| Crystal | Space group | System | Method | Result |
|---|---|---|---|---|
| CoScGe3 | Cmmm, orthorhombic | - | r²SCAN | plasma frequency 3.73 eV; rms Fermi velocity 4.12 ×10⁵ m/s; resistivity times mean free path 15.9 ×10⁻¹⁶ Ω m²; lowest plasma frequency 2.67 eV; highest plasma frequency 4.18 eV; resistivity times mean free path along best axis 12.7 ×10⁻¹⁶ Ω m² |
| Ca2O2F5 | Cmmm, orthorhombic | - | r²SCAN | formation energy -2.7 eV per atom |
| NiZnGeO4 | P4_122, tetragonal | - | r2SCAN+U shifted to the HSE06 gap | refractive index at long wavelengths 1.93; electronic permittivity 3.72; refractive index at 589 nm 1.96; birefringence at long wavelengths 0.002; birefringence at 589 nm 0.002; Abbe number 39 |
| CuLi7Si2 | Pnma, orthorhombic | - | r²SCAN | bulk modulus 38 GPa |
| K2AgCdBr5 | Cmc21 | - | r2SCAN+rVV10 | mean Bader basin volume (K) 21.1 Å³; mean Bader basin volume (Ag) 21.9 Å³; mean Bader basin volume (Cd) 18.4 Å³; mean Bader basin volume (Br) 36.7 Å³ |
| LaRbI4 | C2/c, monoclinic | - | r2SCAN+rVV10 | mean Bader charge (Rb) 0.85 e; mean Bader charge (La) 1.89 e; mean Bader charge (I) -0.68 e |
| Zn2Au4ScCa | R-3m, rhombohedral | - | r²SCAN | interband ε2 (0.5 eV) 119; interband ε2 (0.75 eV) 49; interband ε2 (1 eV) 28; interband ε2 (1.25 eV) 18; interband ε2 (1.5 eV) 12; interband ε2 (2 eV) 9.5 |
| Ba2InGaSe5 | Cmc21 | - | r2SCAN+rVV10 | formation energy -1.5 eV per atom |
| Zn5Cu3Y2 | P-4m2, tetragonal | - | r²SCAN | reflectance (450 nm) 44 %; reflectance (550 nm) 70 %; reflectance (633 nm) 78 %; reflectance (650 nm) 79 % |
| Au2PtCs5 | Pbam, orthorhombic | - | r²SCAN | states at the Fermi level 0.60 per eV per atom |
| Pt5Cu2In | Pbam | - | r²SCAN | resistivity times mean free path along worst axis 16.4 ×10⁻¹⁶ Ω m² |
| AlPd8Si2 | C2/m, monoclinic | - | r²SCAN | mean Bader basin volume (Pd) 16.7 Å³; mean Bader basin volume (Al) 6.4 Å³; mean Bader basin volume (Si) 9.8 Å³ |
| Pr3CBr5 | P-1, triclinic | - | r2SCAN+rVV10 | hole mass (at 12° from b) 0.38 m_e; hole mass (at 21° from the normal to the ab plane) 2.4 m_e; hole mass (at 5° from the normal to the bc plane) 8.9 m_e |
| ThRh2Ga | P63/mmc | - | r²SCAN | permittivity at 633 nm (ε1) 3.0; permittivity at 633 nm (ε2) 19 |
| Ru3MoV4 | Pmmm, orthorhombic | - | r²SCAN | mean Bader charge (V) 1.01 e; mean Bader charge (Mo) -0.48 e; mean Bader charge (Ru) -1.18 e |
| CoZr6Sb2 | P-62m, hexagonal | Sb-121 Mossbauer data | r²SCAN | isomer shift against InSb (Sb) 2.10 mm/s; quadrupole coupling (Sb) -0.25 mm/s; field gradient Vzz (Sb) 0.57 ×10²¹ V/m²; field gradient's asymmetry (Sb) 0.00 |